formula & case & theory & remark & result \\
\hline
adsorbate-free Ir (111) facet & As atom (bonded to 3 Ir of the surface) of reacted AsH3 (split into As (on Ir) and 3 × H (on Ir)), coverage 0.98 per nm² & PBEsol ΔSCF on r2SCAN+rVV10 geometries & not checked against measurements; other products may be lower & As 3d5/2 binding energy shift relative to As bonded to 3 H in gas-phase AsH3, with the work function of the adsorbate-free surface added -2.46 eV \\
bare (110) face of GaAs & surface As atom (bonded to 3 Ga, and to In of the adsorbate; 0.2 Å below the adsorbate-free surface's top heavy atom) beside reacted InMe3 (split into C2H6In (on As) and CH3 (on Ga)), coverage 0.74 per nm² & r2SCAN ΔSCF on r2SCAN+rVV10 geometries & its lab check passed, but had no case like this; other products may be lower & ΔBE(As 3d5/2) vs. the substrate peak 0.08 eV; initial-state component of the As 3d5/2 binding energy shift with respect to the substrate line -0.07 eV; final-state component of the As 3d5/2 CLS (referenced to the substrate line) 0.15 eV \\
gaseous (tert-butyl)arsine (AsH2(tBu)) & As atom (bonded to 2 H and C), isolated molecule & HSE06 ΔSCF on r2SCAN+rVV10 geometries & its lab check passed, but lacked some of these elements & XPS chemical shift of As 3d5/2 vs. As bonded to 3 H in AsH3(g) -0.99 eV \\